GGA-PBE predicts that the (100) surface of rutile VO2 in P42/mnm (6.8 Å film) has a work function of 5.49 eV. In the lab, VO2 (P21/c) shows a work function of 4.81 eV.

GGA-PBE gives Li2PdO2 in Immm a computed smallest direct gap of 1.649 eV.